First-principles data

We ran HSE06 hybrid DFT on Cd on Ga's site next to Fe on Ga's site in wurtzite GaN (P63mc) (in its lowest form at each charge) (remark: the spin is unsure; not checked against measurements) and found that its lowest principal value of the defect elastic dipole, q = +1, Fermi energy at the valence-band maximum (expansion positive) is 7.7 eV, its intermediate principal double-force moment of the defect (elastic dipole, positive = expansive), charge +1, Fermi level at the top of the valence band is 10.2 eV and its highest elastic dipole principal value for the defect with charge +1, Fermi level at the top of the valence band (expansion positive) is 13.9 eV.
When the surface reaction N2O_ads → NO_ads + N_ads on Rh(111) with 9.9 × 10¹⁴ cm⁻² of preadsorbed CO (1.01 nm² cell) is calculated with r2SCAN+rVV10//rev-vdW-DF2 (remark: not checked against measurements; the slab's lower magnetic state isn't used), the reaction energy with each species adsorbed separately is -0.85 eV.
We ran r2SCAN+rVV10 on the band of the O-H stretch of hydrogen-bonded OH bonded to Ga and In (one mode per cell) at the reacting site after the step O-SiH2(NEt2)* + H2O → O-SiH2(OH)* + HNEt2 (earlier: SiH2(NEt2)2 binds at O-H and loses NEt2 as HNEt2) on a-InGaZnO4 terminated by OH at an areal density of 6.9 nm⁻² (1.2 nm² cell) (remark: such values missed their lab check in r2SCAN+rVV10; one small patch, and a learned potential made the glass; the product may have lower forms) and found that its harmonic wavenumber is 3220 cm⁻¹ and its harmonic wavenumber with deuterium substituted for hydrogen is 2352 cm⁻¹.
When the reaction Si-O + CH3OH → Si-OCH3 + H-O of one molecule with one Si-O bond in amorphous Zn2SiO4 (at one 1.66 Å bond picked as typical, with the attacked Si bonded to 4 O, and the leaving O to 2 Si and 1 Zn at angles of 120° and 121° to the bond, in the product) is calculated with r2SCAN+rVV10 (remark: a learned potential made the glass; other bonds change too), the d(Si–O) between the attacked and leaving atoms is 2.74 angstrom, the Si···O separation of the attacked centre and the guest molecule's O is 1.64 angstrom, the d(O_molecule–H_transferred) is 3.18 angstrom and the distance d(O–H) between the leaving and transferred atoms is 0.98 angstrom.
We ran HSE06 on r2SCAN geometries on an O atom (bonded to 4 Zn at 1.95 to 2.06 Å) (the higher in coupling of 2 such) in non-crystalline Ga-Zn oxide of metal composition Ga:Zn = 1:5 (defect-free, quenched sample 6) (remark: such values missed their lab check; a learned potential made the glass) and found that its C_Q(¹⁷O) is 2.59 MHz.
We ran LAK on r2SCAN geometries on an O atom (bonded to 4 In; 2.94 Å from the defect) at an O vacancy with one H 3.1 Å away (charge -1; as H on metal; the missing O was bonded to 4 In; the metals nearest to the vacant site are In at 1.7 Å, In at 1.9 Å, In at 2.2 Å, In at 3.1 Å and In at 3.7 Å) in In-Ga-Zn oxide (amorphous, 10:1:1 metal atomic ratio) (remark: such values missed their lab check; a learned potential made the glass; it may ionize in a larger cell; metals trap two of the electrons, and in HSE06 such forms are almost never as stable as charge +1) and found that its C_Q(¹⁷O) is -2.64 MHz.
We ran r2SCAN on r2SCAN+rVV10 geometries on a surface Ta atom (bonded to 10 Ta, and to N of the adsorbate; 0.2 Å above the adsorbate-free surface's top heavy atom; one of 2 alike) beside intact adsorbed HfCp(NMe2)3 on bare Ta(110) (coverage 0.81 per nm²) (remark: partly dissociated, with a bond stretched by over 18%) and found that its Bader charge on Ta in the ground state is 0.14 e, its Ta Bader charge (core-hole state, incl. hole charge) is -0.61 e and its CLS_max − CLS_min for Ta 4f7/2 over like atoms (initial state) is 0.27 eV.
When the gas-phase dissociative ionization e⁻ + BMe2(dmae) → BMe(dmae)⁺ + CH3 + 2 e⁻ (dmae: 2-dimethylaminoethoxo) is calculated with B2GP-PLYP-D3(BJ)//ωB97X-D3(BJ) (remark: not checked against measurements), the thermodynamic threshold energy at 0 K is 7.66 eV.
We ran r2SCAN meta-GGA on a regular Ge-Ge bond with added H and F near the interface of GeO2 on Ge(001) (1.1 Å into the Ge from interface 1) (remark: one site in one model; not checked against measurements) and found that its E_pass with H2 and F2 molecules, EF at midgap of Ge, negative means exothermic is -2.97 eV and its passivation reaction energy (negative if exothermic) from HF (Fermi level at mid-gap of Ge) is -0.15 eV.
We ran transition-state theory on r2SCAN+rVV10 on a lone nickel adatom on monolayer WS2 (remark: this method missed its lab check on barriers) and found that its per-path rate constant for hopping in the lowest-barrier direction at 25 °C is 0.00018 s⁻¹, its per-path rate constant for hopping in the lowest-barrier direction at 100 °C is 0.37 s⁻¹, its per-path rate constant for hopping in the lowest-barrier direction at 250 °C is 2200 s⁻¹ and its per-path rate constant for hopping in the lowest-barrier direction at 400 °C is 280000 s⁻¹.
When atomic chlorine adsorbed on ZrAl3(110) (D0_23 structure, Al termination) (1.47 nm² cell) is calculated with rev-vdW-DF2, the surface work function at 9.5 adsorbates/nm² is 5.06 eV, the Δq_Bader per adsorbate (mean, negative for electron gain) at 9.5 nm⁻² is -0.82 e, the surface work function at 10.2 adsorbates/nm² is 4.87 eV and the Δq_Bader per adsorbate (mean, negative for electron gain) at 10.2 nm⁻² is -0.83 e.
When the ligand transfer F* + Si(CH3)4 → CH3* + SiF(CH3)3, which hands CH3 to a top Y atom (originally bonded to 8 F) on YF3(010) surface (1.66 nm² cell) is calculated with r2SCAN+rVV10, the ZPE correction to the activation energy from the adsorbed state is 0.00 eV, the change in zero-point energy from the separated reactants to the transition state is 0.04 eV, the zero-point energy contribution to the adsorption energy prior to reaction is 0.04 eV and the ZPE correction to the reaction energy (separated reactants → separated products) is -0.04 eV.